Calculated properties

- ZnMgSSe (space group P3m1), -1.5% biaxial strain in the (0001) plane, other dimensions held: PBEsol avg. NN distance rNN 2.393 angstrom, minimum first-shell distance around Se 2.418 angstrom, distance from Se to its farthest first-shell neighbor 2.480 angstrom
- wurtzite BP (space group P63mc), -3.6% biaxial strain in the (11-20) plane, other dimensions held: PBEsol avg. NN distance rNN 1.896 angstrom, minimum first-shell distance around B 1.896 angstrom, distance from B to its farthest first-shell neighbor 1.918 angstrom
- Pd (space group Fm-3m), +1.12% shear strain between [110] and [001]: PBEsol avg. NN distance rNN 2.730 angstrom, minimum first-shell distance around Pd 2.730 angstrom, distance from Pd to its farthest first-shell neighbor 2.752 angstrom
- Cu5Ca (space group P6/mmm), on the lattice of SrCu5: PBEsol avg. NN distance rNN 2.568 angstrom, average distance from the Ca site to its 18 nearest neighbors 3.176 angstrom
- half-Heusler PtZrGe (space group F-43m), on the lattice of TiPtGe: PBEsol avg. NN distance rNN 2.563 angstrom, average distance from the Zr site to its 4 nearest neighbors 2.563 angstrom
- LuH2 (space group Fm-3m), on the lattice of LaH2: PBEsol avg. NN distance rNN 2.423 angstrom, average distance from the Lu site to its 8 nearest neighbors 2.423 angstrom
- CsSrCl3 (space group Pm-3m), on the lattice of CsCdCl3: r²SCAN avg. NN distance rNN 2.848 angstrom, average distance from the Sr site to its 6 nearest neighbors 2.630 angstrom
- GaSbBP3 (space group P3m1), on the lattice of GaAlBP3: PBEsol avg. NN distance rNN 2.133 angstrom, average distance from the Sb site to its 4 nearest neighbors 2.533 angstrom
- Al2PSb (space group P-4m2), on the lattice of Al2PAs: PBEsol avg. NN distance rNN 2.368 angstrom, average distance from the Sb site to its 4 nearest neighbors 2.515 angstrom
- rubidium hydride (space group Fm-3m), on the lattice of KH: PBEsol avg. NN distance rNN 2.802 angstrom, average distance from the Rb site to its 6 nearest neighbors 2.802 angstrom
- NaBiSe2 (space group R-3m), on the lattice of NaInSe2: PBEsol avg. NN distance rNN 2.879 angstrom, average distance from the Bi site to its 6 nearest neighbors 2.878 angstrom
- WTa3 (space group P4/mmm), on the lattice of WMo3: PBEsol avg. NN distance rNN 2.705 angstrom, average distance from the Ta site to its 8 nearest neighbors 2.723 angstrom
- PtTe (space group P-6m2), on the lattice of ZrTe: PBEsol avg. NN distance rNN 2.893 angstrom, average distance from the Pt site to its 6 nearest neighbors 2.893 angstrom
- RuTi (space group Pm-3m), on the lattice of HfRu: PBEsol avg. NN distance rNN 2.779 angstrom, average distance from the Ti site to its 8 nearest neighbors 2.779 angstrom
- SnAl2 (space group Fm-3m), on the lattice of Mg2Sn: r²SCAN avg. NN distance rNN 2.928 angstrom, average distance from the Al site to its 4 nearest neighbors 2.928 angstrom
- PtGa3 (space group Pm-3n), on the lattice of Ti3Pt: PBEsol avg. NN distance rNN 2.564 angstrom, average distance from the Ga site to its 14 nearest neighbors 2.895 angstrom